r²SCAN+U, at the ground state's structure gives GdNa3I2Br4 (C2) a predicted Ce³⁺ 5d level position below the host CBM of 0.72 eV. r²SCAN+U, at the ground state's structure predicts that CaNa2P2O7 (P-1) has a predicted Ce³⁺ 5d level position below the host CBM of 1.00 eV. PBEsol, at the ground state's structure gives Ba2HfO4 (I4/mmm) a predicted Ce³⁺ 5d level position below the host CBM of 0.06 eV. r²SCAN+U, at the ground state's structure predicts that AlYO3 (Pnma) has a predicted Ce³⁺ 5d level position below the host CBM of 0.66 eV.